DFT results

## rhombohedral Ba13Se9S3 (space group No. 146)
r2SCANh results
calculated minimum direct energy gap: 0.24 eV
density ρ: 4.63 g/cm3
energy above the lowest-energy combination of other phases: 21 meV/atom